Computed values

* fcc Ru (001), 9.5 Å film: DFT-PBEsol work function 5.1 eV; vs experimental value: Ru (P63/mmc): work function = 5.44 eV (single crystal, (001) face)
* orthorhombic W2MoSi6 (001) (C222), 19.8 Å film: DFT-PBEsol work function 4.3 eV